{"compound": "CoCuAl", "space_group": "I4mm", "system": "uniaxially strained by +1.5% along [100]", "method": "PBEsol+DMFT", "calculated band gap [eV]": 0.0}
{"compound": "In2Sc3Ga2N7", "space_group": "I4mm", "method": "DFT (PBEsol)", "formation energy [eV/atom]": -0.8}